According to GFN1-xTB (tight binding), a neutral W vacancy (site 3 of 3) in NbW3S6Se2 in P3m1 (48-atom cell) has a DOS within ~0.4 eV of E$_F$ of 0.424 states/eV per atom. According to v2-sregTM, LaAlGe in P6$_3$/mmc, no. 194 (remark: doubtful) has a DOS within ~0.4 eV of E$_F$ of 0.358 states/eV per atom.